Computed values

At the r2SCAN and r2SCAN+rVV10 level, BaGaAlTe4 (P4/nbm) shows an electronic dielectric constant of 6.85, an ionic part of the relative permittivity of 3.31, a refractive index (RI) of 2.62, a birefringence Δn of 0.296, a reflectivity below the band gap of 0.200 and a clamped-ion polarisability of 38.4 Å³ per formula unit.

According to hybrid DFT (HSE06), monoclinic La2MgZrO6 (P21/c, No. 14) has an electronic dielectric constant of 4.14, a refractive index (RI) of 2.04, a birefringence Δn of 0.041, a reflectivity below the band gap of 0.116 and a clamped-ion polarisability of 16.2 Å³ per formula unit.

As measured, BiOCl (P4/nmm) has a refractive index of 2.15 (tetragonal, E0_1 type, at 589 nm) and a size of the birefringence of 0.03 (bismoclite, at 589 nm). At the hybrid DFT (HSE06) level, matlockite-type BiOCl shows an electronic dielectric constant of 5.38, a refractive index (RI) of 2.32, a birefringence Δn of 0.270, a reflectivity below the band gap of 0.158 and a clamped-ion polarisability of 7.90 Å³ per formula unit.

According to r2SCAN and r2SCAN+rVV10, orthorhombic Ba4Se3S (Pmmm, No. 47) has an electronic dielectric constant of 4.70, an ionic part of the relative permittivity of 7.62, a refractive index (RI) of 2.17, a birefringence Δn of 0.001, a reflectivity below the band gap of 0.136 and a clamped-ion polarisability of 37.2 Å³ per formula unit.

At the hybrid DFT (HSE06) level, monoclinic CaLaMgAl2Si3O12(OH) (P21/m, No. 11) shows an electronic dielectric constant of 2.99, a refractive index (RI) of 1.73, a birefringence Δn of 0.020, a reflectivity below the band gap of 0.072 and a clamped-ion polarisability of 22.2 Å³ per formula unit.

According to hybrid DFT (HSE06), orthorhombic SmCrO3 (Pnma, No. 62) has an electronic dielectric constant of 4.74, a refractive index (RI) of 2.18, a birefringence Δn of 0.024, a reflectivity below the band gap of 0.137 and a clamped-ion polarisability of 7.50 Å³ per formula unit.

According to hybrid DFT (HSE06), monoclinic Y2Zr2O7 (C2/m, No. 12) has an electronic dielectric constant of 3.35, a refractive index (RI) of 1.83, a birefringence Δn of 0.058, a reflectivity below the band gap of 0.086 and a clamped-ion polarisability of 18.8 Å³ per formula unit.

At the hybrid DFT (HSE06) level, monoclinic C4H8Br2CdN8 (P21/c, No. 14) shows an electronic dielectric constant of 2.99, a refractive index (RI) of 1.73, a birefringence Δn of 0.301, a reflectivity below the band gap of 0.072 and a clamped-ion polarisability of 26.2 Å³ per formula unit.

At the hybrid DFT (HSE06) level, triclinic ZnGa2Se3S (P1, No. 1) shows an electronic dielectric constant of 6.14, a refractive index (RI) of 2.48, a birefringence Δn of 0.033, a reflectivity below the band gap of 0.181 and a clamped-ion polarisability of 24.7 Å³ per formula unit.

At the hybrid DFT (HSE06) level, trigonal Y2O2(CN2) (P-3m1, No. 164) shows an electronic dielectric constant of 3.64, a refractive index (RI) of 1.91, a birefringence Δn of 0.281, a reflectivity below the band gap of 0.098 and a clamped-ion polarisability of 10.9 Å³ per formula unit.

At the r2SCAN+U and HSE06 level, tetragonal Li2VO(SO4)2 (I4cm, No. 108) shows an electronic dielectric constant of 2.53, an ionic part of the relative permittivity of 2.72, a refractive index (RI) of 1.59, a birefringence Δn of 0.038, a reflectivity below the band gap of 0.052 and a clamped-ion polarisability of 13.7 Å³ per formula unit.

According to DFT (r2SCAN), cubic SiN2 (Pa-3, No. 205) has an electronic dielectric constant of 5.20, an ionic part of the relative permittivity of 5.45, a refractive index (RI) of 2.28, a birefringence Δn of 0.000, a reflectivity below the band gap of 0.152 and a clamped-ion polarisability of 3.05 Å³ per formula unit.